In-Ga-Zn oxide (amorphous, 1:4:1 metal atomic ratio), O atom (bonded to 1 In and 2 Ga; 3.61 Å from the defect) at an O vacancy holding two H (charge +2; as one H on metal and a hydroxyl; the missing O was bonded to 3 Ga; nearest metals Ga at 1.8 Å, Ga at 2.4 Å, Ga at 2.8 Å, Ga at 2.9 Å and Ga at 3.1 Å); LAK on r2SCAN geometries (remark: such values missed their lab check; a learned potential made the glass); nuclear quadrupole coupling constant C_Q of ¹⁷O 3.93 MHz
In-Ga-Zn oxide (amorphous, 4:2:3 metal atomic ratio), O atom (bonded to 1 In, 1 Ga and 1 Zn; 3.61 Å from the defect) at an O vacancy (charge 0; the missing O was bonded to 2 In and 1 Ga; nearest metals Ga at 1.6 Å, In at 1.8 Å, In at 1.9 Å, In at 3.1 Å and Ga at 3.3 Å); LAK on r2SCAN geometries (remark: such values missed their lab check; a learned potential made the glass); nuclear quadrupole coupling constant C_Q of ¹⁷O 4.38 MHz
In-Ga-Zn oxide (amorphous, 1:2:1 metal atomic ratio), O atom (bonded to 1 In and 2 Ga; to 2 In and 2 Ga without the defect; 3.24 Å from the defect) at an O vacancy holding one H (charge +1; as H on metal; the missing O was bonded to 2 In and 1 Ga; nearest metals In at 2.0 Å, In at 2.1 Å, Ga at 3.0 Å, In at 3.3 Å and Zn at 3.3 Å); HSE06 on r2SCAN geometries (remark: such values missed their lab check; a learned potential made the glass; the sign means little, as η is near 1); nuclear quadrupole coupling constant C_Q of ¹⁷O 2.79 MHz
In-Ga-Zn oxide (amorphous, 2:3:1 metal atomic ratio), O atom (bonded to 1 In and 2 Ga; 2.56 Å from the defect) at interstitial H (charge +1; as a hydroxyl; nearest metals Ga at 2.4 Å, In at 2.6 Å, In at 2.9 Å, Zn at 3.0 Å and Ga at 3.1 Å); DFT-r2SCAN (remark: such values missed their lab check; a learned potential made the glass; includes a lasting rearrangement of the glass); nuclear quadrupole coupling constant C_Q of ¹⁷O 5.23 MHz; EFG asymmetry parameter η 0.23
amorphous In-Zn mixed oxide with a molar In-to-Zn ratio of 2:1, O atom (bonded to 3 In and 1 Zn; 3.26 Å from the defect) at an O vacancy (charge +2; the missing O was bonded to 3 In; nearest metals In at 2.2 Å, In at 2.4 Å, In at 2.6 Å, In at 3.2 Å and Zn at 3.3 Å); DFT-r2SCAN (remark: such values missed their lab check; a learned potential made the glass; the sign means little, as η is near 1); nuclear quadrupole coupling constant C_Q of ¹⁷O -1.69 MHz; EFG asymmetry parameter η 0.98
amorphous Ga2O3, O atom (bonded to 3 Ga; 3.64 Å from the defect) at an O vacancy (charge +2; the missing O was bonded to 3 Ga; nearest metals Ga at 2.6 Å, Ga at 2.8 Å, Ga at 2.8 Å, Ga at 3.0 Å and Ga at 3.2 Å); LAK on r2SCAN geometries (remark: such values missed their lab check; a learned potential made the glass); nuclear quadrupole coupling constant C_Q of ¹⁷O 4.44 MHz
amorphous In-Zn oxide (In:Zn = 5:1), O atom (bonded to 2 In and 1 Zn; 2.77 Å from the defect) at an O vacancy holding one H (charge +1; as H on metal; the missing O was bonded to 1 In and 2 Zn; nearest metals In at 1.8 Å, Zn at 2.1 Å, Zn at 2.7 Å, In at 3.6 Å and In at 3.6 Å); LAK on r2SCAN geometries (remark: such values missed their lab check; a learned potential made the glass); nuclear quadrupole coupling constant C_Q of ¹⁷O 4.40 MHz
In-Ga-Zn oxide (amorphous, 3:1:2 metal atomic ratio), O atom (bonded to 3 In and 1 Zn; 3.98 Å from the defect) at an O vacancy holding two H (charge +2; as one H on metal and a hydroxyl; the missing O was bonded to 2 In, 1 Ga and 1 Zn; nearest metals In at 2.0 Å, In at 2.2 Å, Ga at 2.2 Å, Zn at 2.9 Å and Ga at 3.4 Å); LAK on r2SCAN geometries (remark: such values missed their lab check; a learned potential made the glass); nuclear quadrupole coupling constant C_Q of ¹⁷O 1.35 MHz
amorphous In-Ga mixed oxide with a molar In-to-Ga ratio of 3:1, O atom (bonded to 3 In; 3.07 Å from the defect) at an O vacancy holding one H (charge -1; as H on metal; the missing O was bonded to 2 In and 1 Ga; nearest metals In at 2.0 Å, In at 2.0 Å, In at 3.4 Å, In at 3.4 Å and In at 3.5 Å); LAK on r2SCAN geometries (remark: such values missed their lab check; a learned potential made the glass; metals trap two of the electrons, and in HSE06 such forms are almost never as stable as charge +1); nuclear quadrupole coupling constant C_Q of ¹⁷O 5.07 MHz
In-Ga-Zn oxide (amorphous, 3:2:1 metal atomic ratio), O atom (bonded to 1 In and 2 Ga; 2.52 Å from the defect) at an O vacancy (charge +2; the missing O was bonded to 2 In and 2 Ga; nearest metals In at 2.2 Å, Ga at 2.2 Å, Ga at 2.3 Å, In at 2.4 Å and In at 3.0 Å); DFT-r2SCAN (remark: such values missed their lab check; a learned potential made the glass; includes a lasting rearrangement of the glass); nuclear quadrupole coupling constant C_Q of ¹⁷O 3.52 MHz; EFG asymmetry parameter η 0.32
amorphous In-Ga mixed oxide with a molar In-to-Ga ratio of 2:1, O atom (bonded to 4 In; 2.40 Å from the defect) at interstitial H (charge +1; as a hydroxyl; nearest metals In at 2.5 Å, In at 2.6 Å, Ga at 2.6 Å, In at 2.6 Å and In at 2.7 Å); LAK on r2SCAN geometries (remark: such values missed their lab check; a learned potential made the glass); nuclear quadrupole coupling constant C_Q of ¹⁷O 2.49 MHz
a-InGaZnO4 (low density, 5.53 g/cc), O atom (bonded to 1 In, 1 Ga and 1 Zn; 3.62 Å from the defect) at an O vacancy holding one H (charge -1; as H on metal; the missing O was bonded to 1 In, 1 Ga and 2 Zn; nearest metals Zn at 1.9 Å, Ga at 1.9 Å, In at 2.3 Å, Zn at 2.4 Å and Ga at 3.5 Å); DFT-r2SCAN (remark: such values missed their lab check; a learned potential made the glass; it may ionize in a larger cell; metals trap two of the electrons, and in HSE06 such forms are almost never as stable as charge +1); nuclear quadrupole coupling constant C_Q of ¹⁷O 5.32 MHz; EFG asymmetry parameter η 0.64